Simulation summary

compound	symmetry	functional	result
BaRh3As2	C2/m	r2SCAN meta-GGA	shear modulus 38.8 GPa; Young's modulus 102 GPa; Poisson ratio 0.31; density 8.30 g/cm³; hydrostatic bulk modulus 84.7 GPa; universal anisotropy index 1.1
trigonal NiRhSn2	#164	r2SCAN meta-GGA	volume 18.1 Å³/atom
triclinic Bi2V3(PO4)6	#1	r²SCAN+U	distance to the next valence band of its spin 0.54 eV; distance to the valence top of the other spin 1.26 eV
triclinic C13H12Br2N4OPb	#2	HSE06 hybrid DFT	calculated band gap 3.06 eV
hexagonal Sc4InSnN2	#187	r2SCAN meta-GGA	nearest neighbours (Sc–N) 2.23 Å; nearest neighbours (Sc–Sn) 3.08 Å; nearest neighbours (Sc–In) 3.13 Å
Ti2RuIn	P4/mmm	r2SCAN meta-GGA	reflectance (450 nm) 52 %; reflectance (550 nm) 56 %; reflectance (633 nm) 61 %; reflectance (650 nm) 61 %
orthorhombic PbBi2S4	#62	r²SCAN+rVV10 shifted to the HSE06 gap	calculated onset above band gap 0.38 eV; onset of direct absorption at 10 per μm 2.28 eV; direct absorption at 589 nm 3.2 per μm; efficiency of an ideal solar cell 0.5 μm thick by direct absorption 19.6 %
orthorhombic Y3Cu2Zn9	#71	r2SCAN meta-GGA	calculated band gap 0.00 eV
hexagonal Y3AuC2	#194	r2SCAN meta-GGA	mean Bader charge (Y) 1.79 e; mean Bader charge (Au) -0.95 e; mean Bader charge (C) -2.20 e
LaY3Sc4O12	Pm	r²SCAN shifted to the HSE06 gap	onset of direct absorption at 1 per μm 6.25 eV; calculated onset above band gap 0.11 eV; onset of direct absorption at 10 per μm 6.54 eV; direct absorption at 589 nm 0.00 per μm; efficiency of an ideal solar cell 0.5 μm thick by direct absorption 0.0 %
Hf2FeCu3Al2	P3m1	r2SCAN meta-GGA	electrons per atom (filled shells, Hf 5d) 3.2; band centre from the Fermi level (filled shells, Hf 5d) -2.36 eV; electrons per atom (filled shells, Fe 3d) 6.9; band centre from the Fermi level (filled shells, Fe 3d) -1.62 eV; electrons per atom (filled shells, Cu 3d) 9.6; band centre from the Fermi level (filled shells, Cu 3d) -3.76 eV
monoclinic Rb4CuF7	#12	r2SCAN meta-GGA	electron mass (along b) 1.1 m_e
FePdTeO6	C2	r²SCAN+U	electron density of states mass 5.6 m_e; effective density of conduction states at 300 K 3.3e+20 per cm³; distance to the next conduction band of its spin 0.01 eV; hole mass 23 m_e; hole density of states mass 15 m_e; effective density of valence states at 300 K 1.4e+21 per cm³
hexagonal Ta3CrB8	#191	r2SCAN meta-GGA	states at the Fermi level 0.22 per eV per atom
hexagonal CsLaTe2	#194	r²SCAN+rVV10 shifted to the HSE06 gap	calculated onset above band gap 0.47 eV; onset of direct absorption at 10 per μm 2.86 eV; direct absorption at 589 nm 0.00 per μm; efficiency of an ideal solar cell 0.5 μm thick by direct absorption 6.5 %
Ir2MoSi	P4/mmm	r2SCAN meta-GGA	plasma frequency 3.65 eV; rms Fermi velocity 5.43 ×10⁵ m/s; resistivity times mean free path 22.9 ×10⁻¹⁶ Ω m²; lowest plasma frequency 3.46 eV; highest plasma frequency 4.01 eV; resistivity times mean free path along best axis 22.9 ×10⁻¹⁶ Ω m²